Calculated properties

[hybrid DFT (HSE06)] Mo3Ti2 (No. 166): D(E) averaged from about 0.2 eV below to about 0.2 eV above EF = 0.778 states/eV per atom
[DFT (PBEsol)] SnAl2BaO6 (No. 123): D(E) averaged from about 0.2 eV below to about 0.2 eV above EF = 0.224 states/eV per atom
[hybrid DFT (HSE06)] PdNiBaP4 (No. 119), -1.5% uniaxial strain along [100]: D(E) averaged from about 0.2 eV below to about 0.2 eV above EF = 0.227 states/eV per atom, energy relative to the unstrained structure = 0.578 meV atom⁻¹, longitudinal stress in uniaxial tension (+) or compression (−) = -0.829 GPa
[DFT-LDA] VZrHf2N4 (No. 47), at 12 GPa: D(E) averaged from about 0.2 eV below to about 0.2 eV above EF = 0.490 states/eV per atom, max. atomic spin moment ms = 0.000 μ_B, spin polarization around the Fermi energy = 16.87 %
[r2SCAN-L] CrNb3 (No. 71): D(E) averaged from about 0.2 eV below to about 0.2 eV above EF = 1.105 states/eV per atom, mean Fermi velocity ⟨vF⟩ = 3.913 10⁵ m/s, relative total energy (C2/m phase taken as zero) = 0.53 meV atom⁻¹
[hybrid DFT (HSE06)] Al5Cu2Ta (No. 139), at 6 GPa: D(E) averaged from about 0.2 eV below to about 0.2 eV above EF = 0.260 states/eV per atom, GH = 78.76 GPa, Young's modulus (Voigt–Reuss–Hill average) = 201.0 GPa, C11 = 242.4 GPa, C12 = 100.5 GPa, C13 = 125.7 GPa
[hybrid DFT (HSE06)] FeLaMg2Ba (No. 123), +1% biaxial strain in the (001) plane: D(E) averaged from about 0.2 eV below to about 0.2 eV above EF = 0.486 states/eV per atom
[DFT (r2SCAN)] Zn3Sb2 (No. 12), -1.2% biaxial strain in the (010) plane: D(E) averaged from about 0.2 eV below to about 0.2 eV above EF = 0.031 states/eV per atom, energy relative to the unstrained structure = 2.395 meV atom⁻¹, average of the two in-plane principal stresses (tension taken as positive) = -1.090 GPa
[DFT-LDA] NbPtCu4 (F-43m), +3.6% biaxial strain in the (001) plane, other dimensions held: D(E) averaged from about 0.2 eV below to about 0.2 eV above EF = 0.615 states/eV per atom
[PBEsol+D3(BJ)] Cu2MgCaAs2 (No. 164): D(E) averaged from about 0.2 eV below to about 0.2 eV above EF = 0.076 states/eV per atom
[DFT (PBEsol)] PdPbBN (No. 129): D(E) averaged from about 0.2 eV below to about 0.2 eV above EF = 0.142 states/eV per atom
[DFT-LDA] Al2NbZr3C2 (No. 156), -1% biaxial strain in the (0001) plane: D(E) averaged from about 0.2 eV below to about 0.2 eV above EF = 0.374 states/eV per atom
[vdW-DF3-opt1] Ni2PdSc3 (No. 123): D(E) averaged from about 0.2 eV below to about 0.2 eV above EF = 0.609 states/eV per atom
[mBEEF] PdIrFe4Ge2 (No. 115): D(E) averaged from about 0.2 eV below to about 0.2 eV above EF = 0.413 states/eV per atom, spin polarization around the Fermi energy = -0.47 %, max. atomic spin moment ms = 2.873 μ_B
[MVS] Os2NpSi2 (No. 139): D(E) averaged from about 0.2 eV below to about 0.2 eV above EF = 0.796 states/eV per atom, spin polarization around the Fermi energy = 45.27 %, max. atomic spin moment ms = 3.233 μ_B
[DFT (r2SCAN)] Ag2YbLiSb2 (No. 164), -3% biaxial strain in the (0001) plane (remark: doubtful: the average over energy may be far from the value at the Fermi level itself, and can even change the other way): D(E) averaged from about 0.2 eV below to about 0.2 eV above EF = 1.115 states/eV per atom
[DFT (PBEsol)] ZnCuPdLa (No. 160), -1.5% biaxial strain in the (0001) plane, other dimensions held: D(E) averaged from about 0.2 eV below to about 0.2 eV above EF = 0.592 states/eV per atom, mean Fermi velocity ⟨vF⟩ = 4.926 10⁵ m/s, energy relative to the unstrained structure = 5.789 meV atom⁻¹, average of the two in-plane principal stresses (tension taken as positive) = -3.306 GPa
[DFT-LDA] Sb3AsSeS2 (No. 8), on the lattice of Tl3AsSeS2: D(E) averaged from about 0.2 eV below to about 0.2 eV above EF = 0.297 states/eV per atom
[WC] Zn7Ru (No. 225): D(E) averaged from about 0.2 eV below to about 0.2 eV above EF = 0.487 states/eV per atom
[DFT-LDA] W3Ta (No. 71): D(E) averaged from about 0.2 eV below to about 0.2 eV above EF = 0.376 states/eV per atom, mean Fermi velocity ⟨vF⟩ = 7.822 10⁵ m/s
[vdW-DF-C09] Cu2PtSc2 (No. 139): D(E) averaged from about 0.2 eV below to about 0.2 eV above EF = 0.390 states/eV per atom
[HSEsol] Cr2VTa5 (No. 139), +1.5% biaxial strain in the (110) plane: D(E) averaged from about 0.2 eV below to about 0.2 eV above EF = 0.861 states/eV per atom, energy relative to the unstrained structure = 5.997 meV atom⁻¹, average of the two in-plane principal stresses (tension taken as positive) = 4.590 GPa
[r2SCAN+rVV10] Pt3SiGe4 (No. 6): D(E) averaged from about 0.2 eV below to about 0.2 eV above EF = 0.283 states/eV per atom
[DFT-LDA] WTi2 (P-1): D(E) averaged from about 0.2 eV below to about 0.2 eV above EF = 1.327 states/eV per atom
[DFT (r2SCAN)] eta-Sn4Au (No. 68), started as Ccce: D(E) averaged from about 0.2 eV below to about 0.2 eV above EF = 0.405 states/eV per atom
[HSE12] Zn3CoTi4 (No. 123): D(E) averaged from about 0.2 eV below to about 0.2 eV above EF = 0.372 states/eV per atom
[TPSS] VS2 (Fmm2): D(E) averaged from about 0.2 eV below to about 0.2 eV above EF = 0.284 states/eV per atom, mean Fermi velocity ⟨vF⟩ = 1.811 10⁵ m/s, spin polarization around the Fermi energy = -57.50 %, max. atomic spin moment ms = 0.838 μ_B
[SOGGA11] YSe (Fm-3m), on the lattice of YPo: D(E) averaged from about 0.2 eV below to about 0.2 eV above EF = 0.778 states/eV per atom, mean Fermi velocity ⟨vF⟩ = 5.956 10⁵ m/s
[mBEEF] Re8V (No. 139): D(E) averaged from about 0.2 eV below to about 0.2 eV above EF = 0.925 states/eV per atom
[TASK] ReVSe3Te (No. 6): D(E) averaged from about 0.2 eV below to about 0.2 eV above EF = 0.269 states/eV per atom
[WC] GaAu2Zn (No. 194), on the lattice of MgAu2Ga: D(E) averaged from about 0.2 eV below to about 0.2 eV above EF = 0.202 states/eV per atom
[DFT (r2SCAN)] Al6Sr (No. 123), on the lattice of SrGa6: D(E) averaged from about 0.2 eV below to about 0.2 eV above EF = 0.312 states/eV per atom